At the r2SCAN+rVV10 level, the reaction N-H* + Si(nPr)(OMe)3 → N-Si(nPr)(OMe)2* + MeOH (Si(nPr)(OMe)3 = trimethoxy(propyl)silane) on amorphous Si3N4 with 4.3 NH2 and 4.3 NH per nm² (1.16 nm² cell) (remark: one patch of a glass that a learned potential made; the slab has a lower form) shows a Bader charge of the reacting N atom at the transition state of -1.78 e, a Bader charge of the reacting H atom at the transition state of 0.52 e, a Bader charge of the reacting Si atom at the transition state of 3.17 e and a Bader charge of the reacting O atom at the transition state of -1.24 e.